Computed values

## an O vacancy with added S near the interface of amorphous Al2O3 on bixbyite In2O3(001), 0.0 Å into the bixbyite In2O3 from interface 1
r2SCAN results
remark: one site in one model; shallow levels aren't counted
charge state q of lowest formation energy for E<sub>F</sub> from VBM to CBM of bixbyite In<sub>2</sub>O<sub>3</sub>: 0.00 e